Calculated properties

SrMg3In (P21/m) / r²SCAN / imaginary part of the interband dielectric function at 3 eV 8.3 / imaginary part of the interband dielectric function at 5 eV 2.1
Y3Au2 (P4/mbm) / r²SCAN / imaginary part of the interband dielectric function at 0.5 eV 67 / imaginary part of the interband dielectric function at 0.75 eV 48 / imaginary part of the interband dielectric function at 1 eV 49 / imaginary part of the interband dielectric function at 1.25 eV 40 / imaginary part of the interband dielectric function at 1.5 eV 28 / imaginary part of the interband dielectric function at 2 eV 13
IrInSn (F-43m) / r²SCAN / imaginary part of the interband dielectric function at 3 eV 11 / imaginary part of the interband dielectric function at 5 eV 5.2
Y5SbS4 (Immm) / r²SCAN / imaginary part of the interband dielectric function at 3 eV 3.6 / imaginary part of the interband dielectric function at 5 eV 5.1